With r2SCAN+rVV10, we obtain for a single W adatom on one pseudomorphic layer of Ru grown on Mo(110) (remark: probably depends on the cell's size; the added element's arrangement is assumed) an energy change upon incorporation by exchange with a surface atom of -0.004 eV.

With r2SCAN+rVV10, we obtain for a single ruthenium adatom on Cu(100) whose surface layer is a quarter Sn (remark: a lower site may have been missed; the adatom is metastable, as it's lower once it enters or rearranges the surface; the adatom is partly embedded, or the surface buckles under it; the added element's arrangement is assumed) an energy change upon incorporation by exchange with a surface atom of -0.879 eV.